compound & space group & functional & net magnetic moment μ [μB per atom] \\
\hline
Ac2Cu & R-3m & r²SCAN & 0.00 \\